CaAl2Si2O8 (CAS2) (No. 147) | r²SCAN+D3(BJ)-ATM | formation energy from the elements: -3.27 eV atom⁻¹ [observed: CaAl2Si2O8 (anorthite, P-1): formation enthalpy -4234 kJ/mol (298.15 K)]